Simulation summary

crystal  space group  system  method  remark  result
4H-carborundum  -  defect pair of vanadium incorporated on the Si sublattice and the F interstitial, 4H crystal, hexagonal (h) silicon lattice site, Q = -1, electron spin 1/2, roughly Cs defect geometry  r²SCAN on HSE06 geometries  -  sum of C atomic spin populations -0.07 electrons; sum of F atomic spin populations 0.01 electrons; sum of Si atomic spin populations 0.07 electrons; sum of V atomic spin populations 0.99 electrons
quartz (silicon(IV) oxide)  P3221  defect pair of C incorporated on the O sublattice and Zr incorporated on the Si sublattice, q = +1, S = 1/2, approximately C1 symmetry  r²SCAN on HSE06 geometries  a lower, rearranged state exists  sum of C atomic spin populations 0.63 electrons; sum of O atomic spin populations 0.25 electrons; sum of Si atomic spin populations 0.04 electrons; sum of Zr atomic spin populations 0.07 electrons
monoclinic hafnium(IV) oxide  P21/c  defect pair of C incorporated on the O sublattice and Ta incorporated on the Hf sublattice, net charge -2, electron spin 1/2, host O site with 4 bonds to Hf averaging 2.20 Å, symmetry close to C1  DD-PBE0 on HSE06 geometries  -  sum of C atomic spin populations 0.01 electrons; sum of Hf atomic spin populations 0.15 electrons; sum of O atomic spin populations 0.24 electrons; sum of Ta atomic spin populations 0.60 electrons
carbon  Fd-3m  Zn on a lattice site, q = -1, S = 1/2, approximately C_3v symmetry  PBEsol on HSE06 geometries  a mean over unlike nuclei or directions  sum of C atomic spin populations 0.86 electrons; sum of Zn atomic spin populations 0.14 electrons